1. CsInBiH (No. 156): LAK calculated smallest valence-to-conduction band gap at the same k-point 0.260 eV